First-principles data

PBE0@PBE gives Hf3Si3N8 (space group #146) a calculated minimum vertical band gap of 4.772 eV.
GFN1-xTB (tight binding) gives NbMo3Se8 (space group #187) (remark: doubtful: it relaxed to a cell whose proportions differ from the given one's by over 8%; without LO-TO splitting) a highest Γ-point phonon frequency of 295 cm-1.
PBEsol predicts that GeSi3O8 (space group #143) (uniaxial strain ε = +0.8% along [0001]) has a mh* (harmonic average over directions) of 1.910 m_e, an E_strained − E_unstrained of 0.616 meV atom⁻¹ and a stress along the uniaxial loading direction (positive for tension) of 1.579 GPa.
r2SCAN predicts that BZrN2Cl (space group #119) has a formation enthalpy of -1.4 eV per atom.
r2SCAN+D4 predicts that Mg2CdZn3O6 (space group P3m1) (+2.4% biaxial strain in the (11-20) plane, other dimensions held) has a calculated minimum vertical band gap of 1.666 eV.
MEAM (force field) gives B2 TiCo (space group #221) (uniaxial strain ε = -0.75% along [111]) an atomic volume of 12 Å³ per atom.
r2SCAN gives GeSi3C3Sn (space group #8) an electronic DOS in a window of about ±0.2 eV centered on the Fermi energy of 0.078 states/eV per atom.
PBEsol predicts that GeSi5N8 (space group #166) (-3% (0001) biaxial strain) has an ε⊥ (normal to the (0001) plane) of 0.817 %.